We ran CCSD(T)//ωB97X-D3(BJ) on e⁻ + (CH2SiH3)2 → [CH2SiH3]⁻ + CH2SiH3 (DEA, gas phase) (parent molecule: 1,4-disilabutane) (remark: not checked against measurements) and found that its 0 K thermochemical limit for the reaction is 2.50 eV.
We ran ωB97M-V//ωB97X-D3(BJ) on the process FeCl(CO)4(g) + e⁻ → Fe(CO)4(g) + Cl⁺(g) + 2e⁻ (remark: not checked against measurements; a ground state's spin is unsure) and found that its 0 K thermochemical limit for the reaction is 16.23 eV.
When the gas-phase ion-pair formation e⁻ + AlH3(OMe2) → AlH2(OMe2)⁺ + H⁻ + e⁻ is calculated with CCSD(T)//ωB97X-D3(BJ) (remark: not checked against measurements), the 0 K thermochemical limit for the reaction is 8.23 eV.
When the gas-phase dissociative ionization e⁻ + SiH3(NsBu2) → SiH3⁺ + NsBu2 + 2 e⁻ is calculated with r2SCAN-D4//ωB97X-D3(BJ) (remark: not checked against measurements), the 0 K thermochemical limit for the reaction is 11.66 eV.
We ran PBE0-D3(BJ)//ωB97X-D3(BJ) on the process FeH2(CO)(g) + e⁻ → FeH(CO)(g) + H⁺(g) + 2e⁻ (remark: not checked against measurements; a ground state's spin is unsure) and found that its 0 K thermochemical limit for the reaction is 15.32 eV.
We ran PBE0-D3(BJ)//ωB97X-D3(BJ) on the process BH2Br(g) + e⁻ → BHBr(g) + H⁺(g) + 2e⁻ (remark: not checked against measurements) and found that its 0 K thermochemical limit for the reaction is 17.90 eV.
We ran PBE0-D3(BJ)//ωB97X-D3(BJ) on the gas-phase dissociative electron attachment e⁻ + InH(OMe)2 → InH(OMe)⁻ + OCH3 (remark: not checked against measurements) and found that its 0 K thermochemical limit for the reaction is 1.13 eV.
When the gas-phase dissociative electron attachment e⁻ + CuO → Cu + O⁻ is calculated with r2SCAN-D4//ωB97X-D3(BJ) (remark: not checked against measurements), the 0 K thermochemical limit for the reaction is 1.67 eV.
We ran CCSD(T)//ωB97X-D3(BJ) on the electron-impact fragmentation of InH3(OH2) gas into the anion InH3⁻ and the cation H2O⁺ (remark: not checked against measurements) and found that its 0 K thermochemical limit for the reaction is 12.41 eV.
When the gas-phase ion-pair formation e⁻ + Mg(NEt2)(OH) → Mg(NEt2)⁺ (rearranged) + OH⁻ + e⁻ is calculated with B2GP-PLYP-D3(BJ)//ωB97X-D3(BJ) (remark: not checked against measurements), the 0 K thermochemical limit for the reaction is 9.54 eV.
We ran PBE0-D3(BJ)//ωB97X-D3(BJ) on the gas-phase dissociative ionization e⁻ + SiH(NEt2) → SiH + NEt2⁺ (rearranged) + 2 e⁻ (remark: not checked against measurements) and found that its 0 K thermochemical limit for the reaction is 9.06 eV.
We ran r2SCAN-D4//ωB97X-D3(BJ) on the gas-phase dissociative ionization e⁻ + AlMe(OtBu) → AlMe + OtBu⁺ (rearranged) + 2 e⁻ (remark: not checked against measurements) and found that its 0 K thermochemical limit for the reaction is 9.51 eV.